Computed values

rhombohedral Al$_2$Te$_6$Zn$_3$ (R3) was studied in r2SCAN+rVV10, where its vib. free energy (50 K) equals 26 meV/atom, its vib. free energy (100 K) equals 20 meV/atom, its vib. free energy (200 K) equals -4 meV/atom, its vib. free energy (298 K) equals -40 meV/atom, its vib. free energy (600 K) equals -192 meV/atom and its vib. free energy (1000 K) equals -453 meV/atom. Within r2SCAN+rVV10, rhombohedral HgInPSe (R3m) is found to have a vib. free energy (50 K) of 27 meV/atom, a vib. free energy (100 K) of 19 meV/atom, a vib. free energy (200 K) of -7 meV/atom, a vib. free energy (298 K) of -45 meV/atom, a vib. free energy (600 K) of -203 meV/atom and a vib. free energy (1000 K) of -471 meV/atom. cubic Au$_3$Bi$_4$La$_3$ (I$\bar{4}$3d) was studied in r2SCAN+rVV10, where its vib. free energy (50 K) equals 15 meV/atom, its vib. free energy (100 K) equals 6 meV/atom, its vib. free energy (200 K) equals -27 meV/atom, its vib. free energy (298 K) equals -72 meV/atom, its vib. free energy (600 K) equals -253 meV/atom and its vib. free energy (1000 K) equals -555 meV/atom. orthorhombic AsBa$_2$BiMg (Cmc2$_1$) was studied in r2SCAN+rVV10, where its vib. free energy (50 K) equals 19 meV/atom, its vib. free energy (100 K) equals 12 meV/atom, its vib. free energy (200 K) equals -17 meV/atom, its vib. free energy (298 K) equals -57 meV/atom, its vib. free energy (600 K) equals -225 meV/atom and its vib. free energy (1000 K) equals -507 meV/atom.